Computed values

According to r2SCAN-D4//PBE0-D3(BJ), the gas-phase reaction B(NCO)3 → B(NCO)2 + NCO (remark: not checked against measurements) has a bond dissociation enthalpy (BDE) at 298 K of 522.3 kJ mol⁻¹.